Within r2SCAN+rVV10, glassy SiBZrOx (Si:B:Zr = 62:21:17) (remark: a learned potential made the glass; this method failed its lab check; its conductivities tend to be low) is found to have a harmonic (Allen-Feldman) thermal conductivity at 600 K of 0.869 W m-1 K-1.
Within r2SCAN+rVV10, amorphous Ta72Ba28 oxide (remark: a learned potential made the glass; this method failed its lab check; its conductivities tend to be low) is found to have a harmonic (Allen-Feldman) thermal conductivity at 600 K of 0.626 W m-1 K-1.
Within r2SCAN+rVV10, amorphous Si55K30P15 oxide (remark: a learned potential made the glass; this method failed its lab check; its conductivities tend to be low) is found to have a harmonic (Allen-Feldman) thermal conductivity at 100 K of 0.339 W m-1 K-1, a harmonic (Allen-Feldman) thermal conductivity at 150 K of 0.433 W m-1 K-1, a harmonic (Allen-Feldman) thermal conductivity at 200 K of 0.497 W m-1 K-1, a harmonic (Allen-Feldman) thermal conductivity at 250 K of 0.544 W m-1 K-1, a harmonic (Allen-Feldman) thermal conductivity at 400 K of 0.633 W m-1 K-1 and a harmonic (Allen-Feldman) thermal conductivity at 500 K of 0.667 W m-1 K-1.
glassy Ge–Sb–Se (38 at.% Ge, 23 at.% Sb and 39 at.% Se) was studied in r2SCAN+rVV10 (remark: a learned potential made the glass; this method failed its lab check; its conductivities tend to be low), where its harmonic (Allen-Feldman) thermal conductivity at 100 K equals 0.161 W m-1 K-1, its harmonic (Allen-Feldman) thermal conductivity at 150 K equals 0.170 W m-1 K-1, its harmonic (Allen-Feldman) thermal conductivity at 200 K equals 0.174 W m-1 K-1, its harmonic (Allen-Feldman) thermal conductivity at 250 K equals 0.176 W m-1 K-1, its harmonic (Allen-Feldman) thermal conductivity at 400 K equals 0.178 W m-1 K-1 and its harmonic (Allen-Feldman) thermal conductivity at 500 K equals 0.178 W m-1 K-1.
Within r2SCAN+rVV10, glassy In-Zn-O (cation ratio In:Zn = 73:27) (remark: a learned potential made the glass; this method failed its lab check; its conductivities tend to be low) is found to have a harmonic (Allen-Feldman) thermal conductivity at 100 K of 0.456 W m-1 K-1, a harmonic (Allen-Feldman) thermal conductivity at 150 K of 0.591 W m-1 K-1, a harmonic (Allen-Feldman) thermal conductivity at 200 K of 0.682 W m-1 K-1, a harmonic (Allen-Feldman) thermal conductivity at 250 K of 0.744 W m-1 K-1, a harmonic (Allen-Feldman) thermal conductivity at 400 K of 0.836 W m-1 K-1 and a harmonic (Allen-Feldman) thermal conductivity at 500 K of 0.863 W m-1 K-1.
Within r2SCAN+rVV10, glassy Si-Zr-O-N (cation ratio Si:Zr = 95:5, N/(N+O) = 0.59) (remark: a learned potential made the glass; this method failed its lab check; its conductivities tend to be low) is found to have a harmonic (Allen-Feldman) thermal conductivity at 600 K of 1.40 W m-1 K-1.
glassy (Zr0.94Hf0.06)O2 was studied in r2SCAN+rVV10 (remark: a learned potential made the glass; this method failed its lab check; its conductivities tend to be low), where its harmonic (Allen-Feldman) thermal conductivity at 100 K equals 0.496 W m-1 K-1, its harmonic (Allen-Feldman) thermal conductivity at 150 K equals 0.714 W m-1 K-1, its harmonic (Allen-Feldman) thermal conductivity at 200 K equals 0.869 W m-1 K-1, its harmonic (Allen-Feldman) thermal conductivity at 250 K equals 0.976 W m-1 K-1, its harmonic (Allen-Feldman) thermal conductivity at 400 K equals 1.14 W m-1 K-1 and its harmonic (Allen-Feldman) thermal conductivity at 500 K equals 1.19 W m-1 K-1.
Within r2SCAN+rVV10, glassy silicon strontium oxide (Sr/(Si+Sr) = 0.1) (remark: a learned potential made the glass; this method failed its lab check; its conductivities tend to be low) is found to have a harmonic (Allen-Feldman) thermal conductivity at 100 K of 0.418 W m-1 K-1, a harmonic (Allen-Feldman) thermal conductivity at 150 K of 0.573 W m-1 K-1, a harmonic (Allen-Feldman) thermal conductivity at 200 K of 0.682 W m-1 K-1, a harmonic (Allen-Feldman) thermal conductivity at 250 K of 0.762 W m-1 K-1, a harmonic (Allen-Feldman) thermal conductivity at 400 K of 0.907 W m-1 K-1 and a harmonic (Allen-Feldman) thermal conductivity at 500 K of 0.960 W m-1 K-1.
glassy Ge–Si–S (50 at.% Ge, 11 at.% Si and 39 at.% S) was studied in r2SCAN+rVV10 (remark: a learned potential made the glass; this method failed its lab check; its conductivities tend to be low), where its harmonic (Allen-Feldman) thermal conductivity at 600 K equals 0.265 W m-1 K-1.
glassy Hf-Si-O-N (cation ratio Hf:Si = 71:29, N/(N+O) = 0.43) was studied in r2SCAN+rVV10 (remark: a learned potential made the glass; this method failed its lab check; its conductivities tend to be low), where its harmonic (Allen-Feldman) thermal conductivity at 100 K equals 0.338 W m-1 K-1, its harmonic (Allen-Feldman) thermal conductivity at 150 K equals 0.467 W m-1 K-1, its harmonic (Allen-Feldman) thermal conductivity at 200 K equals 0.570 W m-1 K-1, its harmonic (Allen-Feldman) thermal conductivity at 250 K equals 0.649 W m-1 K-1, its harmonic (Allen-Feldman) thermal conductivity at 400 K equals 0.787 W m-1 K-1 and its harmonic (Allen-Feldman) thermal conductivity at 500 K equals 0.834 W m-1 K-1.
Within r2SCAN+rVV10, glassy Hf-Al-O-N (cation ratio Hf:Al = 70:30, N/(N+O) = 0.5) (remark: a learned potential made the glass; this method failed its lab check; its conductivities tend to be low) is found to have a harmonic (Allen-Feldman) thermal conductivity at 600 K of 0.941 W m-1 K-1.
glassy Ga–Ge–Se (5 at.% Ga, 10 at.% Ge and 85 at.% Se) was studied in r2SCAN+rVV10 (remark: a learned potential made the glass; this method failed its lab check; its conductivities tend to be low), where its harmonic (Allen-Feldman) thermal conductivity at 600 K equals 0.135 W m-1 K-1.
Within r2SCAN+rVV10, glassy Ge–Sb–Se–S (31 at.% Ge, 30 at.% Sb, 34 at.% Se and 5 at.% S) (remark: a learned potential made the glass; this method failed its lab check; its conductivities tend to be low) is found to have a harmonic (Allen-Feldman) thermal conductivity at 600 K of 0.163 W m-1 K-1.
Within r2SCAN+rVV10, glassy tantalum scandium oxide (Sc/(Ta+Sc) = 0.12) (remark: a learned potential made the glass; this method failed its lab check; its conductivities tend to be low) is found to have a harmonic (Allen-Feldman) thermal conductivity at 600 K of 0.826 W m-1 K-1.
glassy ZnGaSiOx (Zn:Ga:Si = 58:32:10) was studied in r2SCAN+rVV10 (remark: a learned potential made the glass; this method failed its lab check; its conductivities tend to be low), where its harmonic (Allen-Feldman) thermal conductivity at 100 K equals 0.448 W m-1 K-1, its harmonic (Allen-Feldman) thermal conductivity at 150 K equals 0.571 W m-1 K-1, its harmonic (Allen-Feldman) thermal conductivity at 200 K equals 0.649 W m-1 K-1, its harmonic (Allen-Feldman) thermal conductivity at 250 K equals 0.701 W m-1 K-1, its harmonic (Allen-Feldman) thermal conductivity at 400 K equals 0.780 W m-1 K-1 and its harmonic (Allen-Feldman) thermal conductivity at 500 K equals 0.804 W m-1 K-1.
glassy Ge–Se–S (8 at.% Ge, 9 at.% Se and 83 at.% S) was studied in r2SCAN+rVV10 (remark: a learned potential made the glass; this method failed its lab check; its conductivities tend to be low), where its harmonic (Allen-Feldman) thermal conductivity at 100 K equals 0.132 W m-1 K-1, its harmonic (Allen-Feldman) thermal conductivity at 150 K equals 0.141 W m-1 K-1, its harmonic (Allen-Feldman) thermal conductivity at 200 K equals 0.145 W m-1 K-1, its harmonic (Allen-Feldman) thermal conductivity at 250 K equals 0.147 W m-1 K-1, its harmonic (Allen-Feldman) thermal conductivity at 400 K equals 0.150 W m-1 K-1 and its harmonic (Allen-Feldman) thermal conductivity at 500 K equals 0.151 W m-1 K-1.
glassy AlTeOx (Al:Te = 75:25) was studied in r2SCAN+rVV10 (remark: a learned potential made the glass; this method failed its lab check; its conductivities tend to be low), where its harmonic (Allen-Feldman) thermal conductivity at 100 K equals 0.399 W m-1 K-1, its harmonic (Allen-Feldman) thermal conductivity at 150 K equals 0.603 W m-1 K-1, its harmonic (Allen-Feldman) thermal conductivity at 200 K equals 0.759 W m-1 K-1, its harmonic (Allen-Feldman) thermal conductivity at 250 K equals 0.875 W m-1 K-1, its harmonic (Allen-Feldman) thermal conductivity at 400 K equals 1.07 W m-1 K-1 and its harmonic (Allen-Feldman) thermal conductivity at 500 K equals 1.13 W m-1 K-1.
Within r2SCAN+rVV10, glassy ZnAlInOx (Zn:Al:In = 64:31:5) (remark: a learned potential made the glass; this method failed its lab check; its conductivities tend to be low) is found to have a harmonic (Allen-Feldman) thermal conductivity at 600 K of 0.851 W m-1 K-1.
Within r2SCAN+rVV10, glassy Ge–As–Se (16 at.% Ge, 17 at.% As and 67 at.% Se) (remark: a learned potential made the glass; this method failed its lab check; its conductivities tend to be low) is found to have a harmonic (Allen-Feldman) thermal conductivity at 600 K of 0.144 W m-1 K-1.
amorphous In51Ge26Si23 oxide was studied in r2SCAN+rVV10 (remark: a learned potential made the glass; this method failed its lab check; its conductivities tend to be low), where its harmonic (Allen-Feldman) thermal conductivity at 600 K equals 0.691 W m-1 K-1.
Within r2SCAN+rVV10, glassy InZnO (atomic ratio In:Zn:O = 28.6:14.3:57.1) (remark: a learned potential made the glass; this method failed its lab check; its conductivities tend to be low) is found to have a harmonic (Allen-Feldman) thermal conductivity at 600 K of 0.885 W m-1 K-1.
Within r2SCAN+rVV10, glassy HfLaSiOx (Hf:La:Si = 60:27:13) (remark: a learned potential made the glass; this method failed its lab check; its conductivities tend to be low) is found to have a harmonic (Allen-Feldman) thermal conductivity at 100 K of 0.386 W m-1 K-1, a harmonic (Allen-Feldman) thermal conductivity at 150 K of 0.516 W m-1 K-1, a harmonic (Allen-Feldman) thermal conductivity at 200 K of 0.611 W m-1 K-1, a harmonic (Allen-Feldman) thermal conductivity at 250 K of 0.679 W m-1 K-1, a harmonic (Allen-Feldman) thermal conductivity at 400 K of 0.787 W m-1 K-1 and a harmonic (Allen-Feldman) thermal conductivity at 500 K of 0.819 W m-1 K-1.
glassy Hf-Si-Zr-O-N (cation ratio Hf:Si:Zr = 72:19:9, N/(N+O) = 0.5) was studied in r2SCAN+rVV10 (remark: a learned potential made the glass; this method failed its lab check; its conductivities tend to be low), where its harmonic (Allen-Feldman) thermal conductivity at 600 K equals 0.910 W m-1 K-1.
glassy Zn-doped In2O3 (23 cation % Zn) was studied in r2SCAN+rVV10 (remark: a learned potential made the glass; this method failed its lab check; its conductivities tend to be low), where its harmonic (Allen-Feldman) thermal conductivity at 600 K equals 0.891 W m-1 K-1.
amorphous Ge11Te71Se18 was studied in r2SCAN+rVV10 (remark: a learned potential made the glass; this method failed its lab check; its conductivities tend to be low), where its harmonic (Allen-Feldman) thermal conductivity at 100 K equals 0.121 W m-1 K-1, its harmonic (Allen-Feldman) thermal conductivity at 150 K equals 0.125 W m-1 K-1, its harmonic (Allen-Feldman) thermal conductivity at 200 K equals 0.127 W m-1 K-1, its harmonic (Allen-Feldman) thermal conductivity at 250 K equals 0.127 W m-1 K-1, its harmonic (Allen-Feldman) thermal conductivity at 400 K equals 0.128 W m-1 K-1 and its harmonic (Allen-Feldman) thermal conductivity at 500 K equals 0.128 W m-1 K-1.
Within r2SCAN+rVV10, glassy Ge–As–Sb–Te (11 at.% Ge, 6 at.% As, 12 at.% Sb and 71 at.% Te) (remark: a learned potential made the glass; this method failed its lab check; its conductivities tend to be low) is found to have a harmonic (Allen-Feldman) thermal conductivity at 100 K of 0.140 W m-1 K-1, a harmonic (Allen-Feldman) thermal conductivity at 150 K of 0.145 W m-1 K-1, a harmonic (Allen-Feldman) thermal conductivity at 200 K of 0.147 W m-1 K-1, a harmonic (Allen-Feldman) thermal conductivity at 250 K of 0.147 W m-1 K-1, a harmonic (Allen-Feldman) thermal conductivity at 400 K of 0.148 W m-1 K-1 and a harmonic (Allen-Feldman) thermal conductivity at 500 K of 0.149 W m-1 K-1.
glassy Ge–Sb–Te (24 at.% Ge, 8 at.% Sb and 68 at.% Te) was studied in r2SCAN+rVV10 (remark: a learned potential made the glass; this method failed its lab check; its conductivities tend to be low), where its harmonic (Allen-Feldman) thermal conductivity at 600 K equals 0.132 W m-1 K-1.
glassy HfMgNbAlOx (Hf:Mg:Nb:Al = 64:19:10:7) was studied in r2SCAN+rVV10 (remark: a learned potential made the glass; this method failed its lab check; its conductivities tend to be low), where its harmonic (Allen-Feldman) thermal conductivity at 100 K equals 0.404 W m-1 K-1, its harmonic (Allen-Feldman) thermal conductivity at 150 K equals 0.574 W m-1 K-1, its harmonic (Allen-Feldman) thermal conductivity at 200 K equals 0.705 W m-1 K-1, its harmonic (Allen-Feldman) thermal conductivity at 250 K equals 0.801 W m-1 K-1, its harmonic (Allen-Feldman) thermal conductivity at 400 K equals 0.956 W m-1 K-1 and its harmonic (Allen-Feldman) thermal conductivity at 500 K equals 1.00 W m-1 K-1.
Within r2SCAN+rVV10, amorphous As19Se47Te34 (remark: a learned potential made the glass; this method failed its lab check; its conductivities tend to be low) is found to have a harmonic (Allen-Feldman) thermal conductivity at 100 K of 0.128 W m-1 K-1, a harmonic (Allen-Feldman) thermal conductivity at 150 K of 0.133 W m-1 K-1, a harmonic (Allen-Feldman) thermal conductivity at 200 K of 0.135 W m-1 K-1, a harmonic (Allen-Feldman) thermal conductivity at 250 K of 0.136 W m-1 K-1, a harmonic (Allen-Feldman) thermal conductivity at 400 K of 0.137 W m-1 K-1 and a harmonic (Allen-Feldman) thermal conductivity at 500 K of 0.138 W m-1 K-1.
glassy Hf-Y-O-N (cation ratio Hf:Y = 67:33, N/(N+O) = 0.22) was studied in r2SCAN+rVV10 (remark: a learned potential made the glass; this method failed its lab check; its conductivities tend to be low), where its harmonic (Allen-Feldman) thermal conductivity at 600 K equals 0.933 W m-1 K-1.
Within r2SCAN+rVV10, amorphous Ta50Ti24La15Nb11 oxide (remark: a learned potential made the glass; this method failed its lab check; its conductivities tend to be low) is found to have a harmonic (Allen-Feldman) thermal conductivity at 600 K of 0.868 W m-1 K-1.
amorphous Zr71Ta29 oxide was studied in r2SCAN+rVV10 (remark: a learned potential made the glass; this method failed its lab check; its conductivities tend to be low), where its harmonic (Allen-Feldman) thermal conductivity at 600 K equals 1.07 W m-1 K-1.